First-principles data

Task: estimate the r2SCAN+rVV10, with independent particles result for the Ca-Hg-Cd compound CaHg2Cd in Fm-3m.
Answer: optical constant k of the film at 248 nm 2.15 and thin-film refractive index (n) at λ = 248 nm 0.76

Task: estimate the r2SCAN+U+rVV10 with the gap of HSE06, with independent particles result for Ba2BrFeO3 in P4/nmm.
Answer: optical constant k of the film at 248 nm 0.64 and thin-film refractive index (n) at λ = 248 nm 2.34

Task: estimate the r2SCAN, with independent particles result for iron cobalt germanide (Fe2Co2Ge) in R-3m.
Answer: optical constant k of the film at 248 nm 1.92 and thin-film refractive index (n) at λ = 248 nm 1.87

Q: What does r2SCAN with the gap of HSE06, with independent particles give for double perovskite Ca2MnReO6 in P21/c?
A: The optical constant k of the film at 248 nm is 0.91 and the thin-film refractive index (n) at λ = 248 nm is 2.52.

Task: estimate the r2SCAN, with independent particles result for barium ruthenium oxide (Ba3Ru2O7) in I4/mmm.
Answer: optical constant k of the film at 248 nm 0.74 and thin-film refractive index (n) at λ = 248 nm 2.40

Q: What does r2SCAN, with independent particles give for the Fe-Al compound Fe7Al3 in C2/m?
A: The optical constant k of the film at 248 nm is 1.91 and the thin-film refractive index (n) at λ = 248 nm is 1.74.

Task: estimate the r2SCAN, with independent particles result for hafnium niobium carbide (Hf2NbC3) in P-3m1.
Answer: optical constant k of the film at 248 nm 2.57 and thin-film refractive index (n) at λ = 248 nm 2.66

Q: What does r2SCAN+rVV10 with the gap of HSE06, with independent particles give for silver bismuth oxide (Ag25Bi3O18) in P-3?
A: The optical constant k of the film at 248 nm is 1.71 and the thin-film refractive index (n) at λ = 248 nm is 2.42.